First-principles data

We ran r²SCAN on a Ga atom (bonded to 5 O; 3.11 Å from the defect) at interstitial H (charge +1; as a hydroxyl; nearest metals Ga at 2.5 Å, Ga at 2.6 Å, Ga at 2.6 Å, Ga at 3.1 Å and Ga at 3.2 Å) in amorphous In-Ga-Zn oxide (In:Ga:Zn = 1:4:1) (remark: not checked against measurements; a learned potential made the glass; without the cell's charged background, about 0.2 eV higher per unit of positive charge; with the core hole its sign may differ) and found that its ΔEB(Ga 1s, initial state) with respect to the pristine-film Ga average is 0.06 eV and its Ga 1s BE shift (initial state only, same atom, defective minus pristine) is 0.14 eV.
When a Ga atom (bonded to 4 O; 3.57 Å from the defect) at an O vacancy (charge 0; the missing O was bonded to 3 Ga; nearest metals Ga at 1.6 Å, Ga at 1.7 Å, Zn at 3.4 Å, Zn at 3.4 Å and Ga at 3.5 Å) in amorphous ternary oxide containing gallium and zinc in a mole ratio of 2 to 1 is calculated with r²SCAN (remark: not checked against measurements; a learned potential made the glass; includes a lasting rearrangement of the glass; with the core hole its sign may differ), the ΔEB(Ga 1s, initial state) with respect to the pristine-film Ga average is 0.03 eV and the Ga 1s BE shift (initial state only, same atom, defective minus pristine) is 0.10 eV.
When a Ga atom (bonded to 4 O; 3.39 Å from the defect) at interstitial H (charge -1; as H on metal; nearest metals Ga at 1.7 Å, Ga at 1.9 Å, Ga at 2.8 Å, Ga at 3.2 Å and Ga at 3.3 Å) in amorphous-phase Ga2O3 is calculated with r²SCAN (remark: not checked against measurements; a learned potential made the glass; usually not the lowest form at this charge; without the cell's charged background, about 0.2 eV higher per unit of positive charge; with the core hole its sign may differ), the ΔEB(Ga 1s, initial state) with respect to the pristine-film Ga average is -0.28 eV and the Ga 1s BE shift (initial state only, same atom, defective minus pristine) is -0.03 eV.
We ran r²SCAN on a Ga atom (bonded to 4 O; 3.64 Å from the defect) at an O vacancy holding one H (charge +1; as H on metal; the missing O was bonded to 3 Ga; nearest metals Ga at 1.8 Å, Ga at 1.9 Å, Ga at 2.2 Å, Ga at 3.6 Å and Ga at 3.8 Å) in amorphous ternary oxide containing indium and gallium in a mole ratio of 1 to 5 (remark: not checked against measurements; a learned potential made the glass; without the cell's charged background, about 0.2 eV higher per unit of positive charge; with the core hole its sign may differ) and found that its ΔEB(Ga 1s, initial state) with respect to the pristine-film Ga average is 0.18 eV and its Ga 1s BE shift (initial state only, same atom, defective minus pristine) is 0.41 eV.